Simulation summary

RPBE//rev-vdW-DF2 gives CHCHCHCHCHCC* → CCHCHCHCHCC* + H* on Mo(110) an activation barrier from the adsorbed reactant of 0.55 eV. optB88-vdW//rev-vdW-DF2 predicts that CH₃N(C)CH₂* → CH₃N(C)CH* + H* on Rh(111) (remark: the same calculation in rev-vdW-DF2 missed its lab check) has an activation barrier from the adsorbed reactant of 0.87 eV. rev-vdW-DF2 predicts that the dissociation step *RuO₃(OH) → *RuO₃ + *OH on the (101̄1) facet of Ru (remark: this method missed its lab check; a bond is so stretched that an adsorbate may be little more than its pieces) has an activation barrier from the adsorbed reactant of 0.44 eV. r2SCAN+rVV10//rev-vdW-DF2 gives CHCHC* → CHC* + CH* on Si-terminated tetragonal MoSi₂(112) (remark: the same calculation in rev-vdW-DF2 missed its lab check; a much lower path may exist) an activation barrier from the adsorbed reactant of 2.48 eV.